GGA-PBEsol gives ZnPb2STe2 [P3m1] (remark: doubtful) an electron effective mass of 0.21 m_0.

SCAN predicts that Ga2TeSe [P-6m2] (ordered P-6m2 structure with 5% unlike-atom pairs) has an electron effective mass of 0.30 m_0.

r²SCAN predicts that cubic Mg2Ge (pressure: 2 GPa) has an electron effective mass of 0.24 m_0. Experimentally, Mg2Ge (Fm-3m) at ambient pressure has an electron mass of 0.18 m_e.

r²SCAN predicts that Al2GeSiO7 [Cm] has an electron effective mass of 0.46 m_0.

r²SCAN gives BaSrHf2O6 [R3m] (remark: doubtful) an electron effective mass of 0.49 m_0.

r²SCAN gives a freestanding sheet of Sb2SeTe2 (+4.8% in-plane biaxial strain) an electron effective mass of 0.10 m_0.

AM05 predicts that Ti2SrBaO6 [P4mm] (+3% biaxial strain parallel to (001)) has an electron effective mass of 0.58 m_0.

GFN1-xTB (tight binding) predicts that MoW3Se8 [Imm2] (+1% equibiaxial strain in (001), other strain components zero) (remark: doubtful) has an electron effective mass of 0.85 m_0.

WC gives GeSiO4 [C2221] (in the SnSiO4 lattice) an electron effective mass of 0.57 m_0.

GGA-PBEsol gives monoclinic HfO2 [P21/c] (at 2.5 GPa) an electron effective mass of 1.20 m_0.

r²SCAN gives Zn2As2O7 [C2/m] (+2% uniaxial strain along [010]) an electron effective mass of 0.30 m_0.

rVV10 gives GeSb2S4 [R3m] (remark: doubtful: the gap is so narrow that the bands may be inverted) an electron effective mass of 3.15 m_0.